compound; symmetry; system; method; remark; net spin on all the Ba atoms [electrons]; net spin on all the F atoms [electrons]; net spin on all the Hf atoms [electrons]; net spin on all the O atoms [electrons]
monoclinic HfO2; P21/c; Ba on Hf's site next to interstitial F, charge 0, spin 1/2, about C1 symmetry; PBEsol on HSE06 geometries; a lower, rearranged state exists; 0.04; 0.00; -0.02; 0.98